Calculated properties

reaction Sc(acac)* → Sc* + acac* on Al/Sc-terminated Al3Sc(111), acac: acetylacetonate | rev-vdW-DF2 (remark: an earlier saddle may be higher) | breaking Sc-C bond distance at the TS: 3.76 angstrom | modulus of the imaginary harmonic frequency of the transition structure on a rigid slab: 80 cm^-1 | net QTAIM charge on the adsorbate in the transition state: -0.77 e | ΔZPE‡ (forward): -0.06 eV